Calculated properties

interstitial H in a stack of amorphous Al2O3 between Mo(110) electrodes, 5.9 Å from the electrode's outer plane at interface 1, in the amorphous Al2O3, 8.9×10¹³ per cm²; HSE06 (remark: one site in one model); charge state q(E_F = E_F,electrode) 1 e; electron transfer to the electrode from the defect (QTAIM/Bader), number of electrons 0.30; shortest bond length of the H atom, to O 0.960 Å; Bader charge on H 0.60 e